Computed values

formula	system	functional	remark	short lattice constant of the pseudocubic cell [Å]	intermediate pseudocubic lattice parameter [Å]	largest of the three pseudocubic cell lengths [Å]
antipolar Pbca phase of Hf0.5Zr0.5O2 with La substituted on 6.25% of the cation sites and 1.56% of the O sites vacant for charge compensation	film constrained in plane to the (001) net of the polar phase, biaxially strained by -3%, own lowest-energy orientation, alloy modeled by one Hf15Zr15La2O63 SQS	r²SCAN	not checked against measurements	4.925	5.139	5.329
t-phase Hf0.5Zr0.5O2 (space group P42/nmc) with 12.5 cation% La and 6.25 cation% W	fully relaxed Hf13Zr13La4W2O64 supercell, one special quasi-random structure	r²SCAN	not checked against measurements; the tetragonal cell is distorted, and is tetragonal only on average	5.105	5.220	5.391
O-deficient, Sc-doped monoclinic ZrO2 (P21/c), 6.25% of cation sites holding Sc and 1.56% of O sites empty for charge neutrality	film constrained in plane to the (001) net of the polar phase, biaxially strained by +3%, own lowest-energy orientation, alloy modeled by one Zr30Sc2O63 SQS	r²SCAN+rVV10	not checked against measurements	5.114	5.212	5.418
P21/c ZrO2 containing clusters of neighboring substitutional Ce atoms at an overall cation fraction of 12.5%	Zr28Ce4O64 cell at its equilibrium lattice parameters	LDA	-	5.142	5.221	5.279
monoclinic P21/c phase of ZrO2 with 6.25 cat.% Ge and an uncompensated O-vacancy site fraction of 1.56%	fully relaxed Zr30Ge2O63 supercell, one special quasi-random structure	r²SCAN+rVV10	not checked against measurements	5.123	5.205	5.317
O-deficient, Al-doped monoclinic HfO2 (P21/c), 6.25% of cation sites holding Al and 1.56% of O sites empty for charge neutrality	film constrained in plane to the (111) net of the polar phase, biaxially strained by 0%, own lowest-energy orientation, alloy modeled by one Hf30Al2O63 SQS	r²SCAN	not checked against measurements; the monoclinic phase is strongly distorted	5.035	5.157	5.398
O-deficient, B-doped monoclinic HfO2 (P21/c), 6.25% of cation sites holding B and 1.56% of O sites empty for charge neutrality	fully relaxed Hf30B2O63 supercell, one special quasi-random structure	HSE	not checked against measurements	5.127	5.139	5.320
tetragonal (P42/nmc) Hf0.5Zr0.5O2 with Ce on 12.5% of the cation sites	clamped to the polar phase's (001) plane at -2% biaxial strain, in its own lowest orientation, one quasi-random Hf14Zr14Ce4O64 cell	GGA-PBEsol	not checked against measurements	4.985	5.171	5.217
HfO2:Gd,Si (P21/c monoclinic), Gd on 12.5% and Si on 6.25% of cation sites, compensating vacancies on 3.12% of O sites	fully relaxed Hf26Gd4Si2O62 supercell, one special quasi-random structure	r²SCAN	not checked against measurements	5.191	5.227	5.358
tetragonal (P42/nmc) ZrO2 with Ca on 3.12% of the cation sites and Mo on 3.12% of the cation sites	stress-free, one quasi-random Zr30CaMoO64 cell	r²SCAN+rVV10	not checked against measurements	5.089	5.098	5.202
O-deficient, Mg-doped monoclinic Hf0.5Zr0.5O2 (P21/c), 3.12% of cation sites holding Mg and 1.56% of O sites empty for charge neutrality	fully relaxed Zr16Hf15MgO63 supercell, one special quasi-random structure	LDA	not checked against measurements	5.073	5.151	5.230
tetragonal (P42/nmc) ZrO2 with Yb on 12.5% of the cation sites and compensating vacancies on 3.12% of the O sites	stress-free, one quasi-random Zr28Yb4O62 cell	HSE	not checked against measurements	5.109	5.114	5.153
Hf0.5Zr0.5O2 with the monoclinic P21/c structure and 12.5% cationic substitution by Sn	fully relaxed Hf14Zr14Sn4O64 supercell, one special quasi-random structure	GGA-PBEsol	not checked against measurements	5.114	5.181	5.299
monoclinic (P21/c) Hf0.5Zr0.5O2 with Ti on 6.25% of the cation sites	clamped to the polar phase's (001) plane at -1% biaxial strain, in its own lowest orientation, one quasi-random Hf15Zr15Ti2O64 cell	LDA	not checked against measurements	4.926	5.134	5.245
P21/c HfO2 with 12.5% of the cations replaced by In and 12.5% by Ta	fully relaxed Hf24In4Ta4O64 supercell, one special quasi-random structure	r²SCAN+rVV10	not checked against measurements	5.084	5.178	5.252
tetragonal (P42/nmc) Hf0.5Zr0.5O2 with Sc on 12.5% of the cation sites and compensating vacancies on 3.12% of the O sites	clamped to the polar phase's (001) plane at 0% biaxial strain, in its own lowest orientation, one quasi-random Hf14Zr14Sc4O62 cell	GGA-PBEsol	not checked against measurements; the tetragonal cell is distorted, and is tetragonal only on average	5.038	5.082	5.209
tetragonal (P42/nmc) ZrO2 with Ta on 6.25% of the cation sites and N on 3.12% of the anion sites	stress-free, one quasi-random Zr30Ta2O62N2 cell	LDA	not checked against measurements	5.027	5.031	5.113
HfO2:Ce (antipolar Pbca, 6.25% of cation sites, adjacent cation planes ⊥ polar-phase b filled sequentially)	Hf30Ce2O64 cell at its equilibrium lattice parameters	r²SCAN+rVV10	-	5.022	5.072	5.240
antipolar HfO2, orthorhombic, SG 61 (Pbca)	coherent with the (011) plane of the polar phase at -3% biaxial strain, in its own most stable orientation	r²SCAN+rVV10	not checked against measurements	5.001	5.033	5.074
Y-doped antipolar o-HfO2 (Pbca), Y on 6.25% of cation sites, 1.56% compensating and 3.12% uncompensated V_O as fractions of O sites	fully relaxed Hf30Y2O61 supercell, one special quasi-random structure	r²SCAN	not checked against measurements	5.038	5.064	5.245
Sn-substituted ZrO2 with the tetragonal P42/nmc structure and an Sn cation fraction of 25%	fully relaxed Zr24Sn8O64 supercell, one special quasi-random structure	r²SCAN+rVV10	not checked against measurements; the tetragonal cell is distorted, and is tetragonal only on average	5.074	5.097	5.289
O-deficient, Ga-doped monoclinic ZrO2 (P21/c), 6.25% of cation sites holding Ga and 1.56% of O sites empty for charge neutrality	film constrained in plane to the (111) net of the polar phase, biaxially strained by +1%, own lowest-energy orientation, alloy modeled by one Zr30Ga2O63 SQS	LDA	not checked against measurements	4.900	5.048	5.240
tetragonal (P42/nmc) Hf0.5Zr0.5O2 with Ge on 6.25% of the cation sites	clamped to the polar phase's (111) plane at -1% biaxial strain, in its own lowest orientation, one quasi-random Hf15Zr15Ge2O64 cell	r²SCAN+rVV10	not checked against measurements; the tetragonal cell is distorted, and is tetragonal only on average	5.063	5.089	5.217
non-polar orthorhombic (Pbcn) HfO2 with Zr on 50% of the cation sites, with the dopants filling adjacent cation planes in turn, normal to the polar phase's c axis	Hf16Zr16O64 cell at its equilibrium lattice parameters	GGA-PBEsol	-	4.944	5.200	5.697
antipolar Pbca HfO2 co-doped with 12.5% Y and 6.25% Si on the cation sublattice and charge-compensated by 3.12% vacancies on the O sublattice	fully relaxed Hf26Y4Si2O62 supercell, one special quasi-random structure	GGA-PBEsol	not checked against measurements	5.026	5.055	5.255
antipolar orthorhombic (Pbca) Hf0.5Zr0.5O2 with Y on 6.25% of the cation sites and F on 3.12% of the anion sites	stress-free, one quasi-random Hf15Zr15Y2O62F2 cell	LDA	not checked against measurements	4.985	5.040	5.209
tetragonal (P42/nmc) HfO2:Sc,H with Sc at a cation-site fraction of 3.12% and H at an anion-site fraction of 1.56%	fully relaxed Hf31ScO63H supercell, one special quasi-random structure	r²SCAN	not checked against measurements	5.057	5.057	5.197
O-deficient, Mg-doped monoclinic Hf0.5Zr0.5O2 (P21/c), 3.12% of cation sites holding Mg and 1.56% of O sites empty for charge neutrality	film constrained in plane to the (001) net of the polar phase, biaxially strained by +2%, own lowest-energy orientation, alloy modeled by one Zr16Hf15MgO63 SQS	GGA-PBEsol	not checked against measurements	5.132	5.134	5.339
P42/nmc-phase ZrO2 whose cation sites are 6.25% Al and whose O sites are 1.56% vacant, the vacancies compensating the dopant	film constrained in plane to the (111) net of the polar phase, biaxially strained by -1%, own lowest-energy orientation, alloy modeled by one Zr30Al2O63 SQS	LDA	not checked against measurements	5.009	5.016	5.125
tetragonal (P42/nmc) ZrO2 with Si on 6.25% of the cation sites	clamped to the polar phase's (001) plane at 0% biaxial strain, in its own lowest orientation, one quasi-random Zr30Si2O64 cell	GGA-PBEsol	not checked against measurements; the tetragonal cell is distorted, and is tetragonal only on average	5.038	5.047	5.290
non-polar orthorhombic (Pbcn) HfO2 with Pb on 9.38% of the cation sites and compensating vacancies on 4.69% of the O sites	stress-free, one quasi-random Hf29Pb3O61 cell	r²SCAN+rVV10	not checked against measurements	4.965	5.198	5.625
t-phase ZrO2 (space group P42/nmc) with 12.5 cation% In and 12.5 cation% Ta	fully relaxed Zr24In4Ta4O64 supercell, one special quasi-random structure	LDA	not checked against measurements	5.034	5.039	5.158